Simulation summary

With r2SCAN+rVV10, we obtain for YInS3 in P21/m a shortest In–S bond length of 2.40 Å and a shortest Y–S bond length of 2.68 Å.

With DFT (r2SCAN), we obtain for Y2Ga2Al in C2/m an elastic shear modulus of 53.3 GPa, an elastic modulus of 130 GPa, a Poisson ratio of 0.22, a crystal density of 5.26 g cm⁻³, a K of 77.8 GPa and a universal anisotropic index of 0.30.

With DFT (r2SCAN), we obtain for Y2IrO6 in P42/mnm a bulk modulus K of 169 GPa.

With DFT (r2SCAN), we obtain for Be4WO7 in F-43m a volume per atom of 9.1 A^3/atom.

Calculations on Cu2PdSe3 in C2/m with DFT (r2SCAN) yield a volume-normalized absorption cross section of a small nanosphere in water (400–700 nm) of 35 μm²/μm³ and a volume-normalized absorption cross section of a small nanosphere in water (700–1350 nm) of 7.7 μm²/μm³.

With r2SCAN+U+rVV10, we obtain for RbK2Cu2Cl6 in C2/m a saturation magnetization of 0.037 T and a spin polarization of the density of states at the Fermi level of -100 %.

Calculations on MgGaAl4 in Cmmm with DFT (r2SCAN) yield a volume-normalized absorption cross section of a small nanosphere in water (400–700 nm) of 3.2 μm²/μm³ and a volume-normalized absorption cross section of a small nanosphere in water (700–1350 nm) of 1.3 μm²/μm³.

Calculations on Ba2EuO3Br in P4/nmm with DFT (r2SCAN) yield an E_form of -2.88 eV/atom.

With DFT (r2SCAN), we obtain for Ni3Ge2 in Pmma a second-order elastic constant C11 of 310 GPa, a second-order elastic constant C12 of 109 GPa, a second-order elastic constant C13 of 115 GPa, a second-order elastic constant C22 of 308 GPa, a second-order elastic constant C23 of 129 GPa and a second-order elastic constant C33 of 262 GPa.

With r2SCAN+U, we obtain for Li3Co3FeO8 in C2/m a Vzz(Fe) of 17.6 ×10²¹ V/m² and a ηQ(Fe) of 0.27.

With DFT (r2SCAN), we obtain for La3Ir2Cu4 in C2/m an elastic shear modulus of 21.7 GPa, an elastic modulus of 60.3 GPa, a Poisson ratio of 0.39, a crystal density of 9.32 g cm⁻³, a K of 85.5 GPa and a universal anisotropic index of 0.62.

With r2SCAN+rVV10, we obtain for C4H6CuN8 in P21/c an E_form of 0.04 eV/atom.